| Crystal | Functional | Remark | Energy barrier for the surface reaction from the adsorbed initial state [eV] |
|---|---|---|---|
| Ru(CH2CHCHCH2)_ads → Ru_ads + CH2CHCHCH2_ads on ruthenium (10-15) | optB88-vdW//rev-vdW-DF2 | the same calculation in rev-vdW-DF2 missed its lab check | 0.77 |
| the reaction CH3C* → CH3* + C* on Mo(321) | RPBE//rev-vdW-DF2 | - | 1.03 |